Simulation summary

With an optimally tuned hybrid (PBE-based, with a spin-orbit correction), we obtain for KOsO4Cl (F-43m) a theoretical excess of the least direct gap over the band gap, by the optimally tuned hybrid of 0.01 eV.

With an optimally tuned hybrid (PBE-based), we obtain for Al2Si4O11 (P1) a theoretical excess of the least direct gap over the band gap, by the optimally tuned hybrid of 0.00 eV, a tuned share of exact exchange at short range of 39.5 % and a spread of the Wannier function that it's tuned on of 0.78 Å².